First-principles data

When GeSi4C2 [R3m] is calculated with r²SCAN, the atomic volume is 14 Å^3/atom.
When Cd4HgTe2Se3 [Cm] (under biaxial strain of -1.5% in the (100) plane) is calculated with GGA-PBEsol, the atomic volume is 30 Å^3/atom.